Computed values

## Pb4SnS3Se2 in Imm2
HSE12s+SOC results
remark: doubtful: the gap is so narrow that the bands may be crossed or inverted
calculated band gap: 0.03 eV